Simulation summary

r²SCAN+rVV10 predicts that a Cl atom (bonded to Al; accepting 2 H bonds from N) of intact adsorbed AlMe2Cl on AlN(10-10) with coadsorbed NH2 and H, one on each first-layer Al and N atom, respectively (coverage 1.08 per nm²) has a bonded Cl–Al distance of 2.22 Å, a shortest H-bond length H···A (accepted from N) of 2.35 Å and a vertical position with respect to the top non-H surface atom prior to adsorption of 1.3 Å.